r²SCAN ΔSCF gives an O atom (bonded to 3 Hf at 2.04 to 2.13 Å; 2.6 Å from the defect's centre; 3.8 Å into the monoclinic HfO2(010) from the electrode's outer plane) at interstitial H (1.6 Å into the monoclinic HfO2(010) from the electrode's outer plane) in a stack of Mo(110)–monoclinic HfO2(010)–Mo(110) junction with O added at an areal density of 5.6 nm⁻² (remark: atoms' shifts narrowly missed their lab check; one small model of the interface) a change in the same atom's O 1s binding energy on introducing the defect of -0.15 eV.